First-principles data

Task: estimate the r2SCAN result for Sc2MnNi3 (space group P63/mmc, hexagonal).
Answer: largest atomic moment 3.32 μB, magnetisation 0.48 T, size of the spin polarisation at Fermi level 20 % and lead of parallel spins over the best other order 88 meV per magnetic atom